Task: estimate the GGA-PBEsol result for the (110) NbRuCu surface (I4mm, No. 107) (9.1 Å thin film).
Answer: WF 4.72 eV

Task: estimate the GGA-PBEsol result for the (100) La2AgGa2 surface (P4/mbm, No. 127) (10.6 Å thin film).
Answer: WF 3.10 eV